Crystal & Space group & System & Theory & Remark & ⁴⁷Ti hyperfine matrix eigenvalue with the smallest absolute value [MHz] & Principal titanium-47 hyperfine parameter of intermediate magnitude [MHz] & ⁴⁷Ti hyperfine matrix eigenvalue with the largest absolute value [MHz] & Core contribution to A$_{iso}$(⁴⁷Ti) [MHz] \\
\hline
rutile TiO2 & P42/mnm & Fe on Ti's site, charge 0, spin 2, about D2h symmetry, nucleus: Ti with 6 O at 1.93 to 1.99 Å, 2.9 Å from the atom with the most spin, mean of 2 alike & HSE06 & hardly checked against measurements for such a metal & -1.50 & -1.72 & -2.53 & 0.11 \\
beta-Si$_3$N$_4$ & - & Ti$_{i}$, charge +1, spin 3/2, about S6 symmetry, nucleus: Ti with 6 N at 2.43 Å, part of the defect and with the most spin & HSE06 & transition-metal guests' couplings missed their lab check; much of the isotropic part may be the PAW potential's error; the orbital term is left out, and may be large & 4.30 & 8.37 & 8.37 & 39.0 \\